Computed values

DFT (r2SCAN) run on titanium orthosilicate(001) slab (P-421m), d_slab = 5.7 Å finished: ionization potential (IP) = 7.91 eV
DFT (PBEsol) run on YSiTe3, neutral antisite silicon on the tellurium sublattice (SiTe) in a sheet, 40-atom supercell finished: ionization potential (IP) = 5.38 eV
vdW-DF2 run on W2SeTe3 (P21/m), sheet, 2 layers finished: ionization potential (IP) = 4.65 eV
mBEEF run on Y2GeCl2 (P-3m1), sheet, 1 layer finished: ionization potential (IP) = 4.54 eV
TM run on CaPtH4, (001)-oriented film, around 10 Å in thickness, indices relative to the ordered structure's axes finished: ionization potential (IP) = 6.08 eV
HSE12 run on SrAuSbTe3(010) slab (P21/m), d_slab = 6.6 Å finished: ionization potential (IP) = 4.98 eV
DFT (r2SCAN) run on AlP3(11-20) slab (R-3m), d_slab = 10.6 Å finished: ionization potential (IP) = 5.17 eV
hybrid DFT (HSE06) run on lead(II) oxide(001) slab (P212121), d_slab = 13.0 Å finished: ionization potential (IP) = 5.18 eV
DFT (r2SCAN) run on monoclinic ferric arsenate(010) slab (P21/c), d_slab = 12.2 Å (remark: not the ground state) finished: ionization potential (IP) = 7.27 eV
DFT (LDA) run on AgBi2Se3Cl(010) slab (P21/m), d_slab = 8.2 Å finished: ionization potential (IP) = 5.34 eV
rVV10 run on YInI6 (C2), two-dimensional (2D) nanosheet, 3-layer finished: ionization potential (IP) = 6.35 eV
MGGAC run on lanthanum oxide(0001) slab (R-3c), d_slab = 7.7 Å finished: ionization potential (IP) = 3.55 eV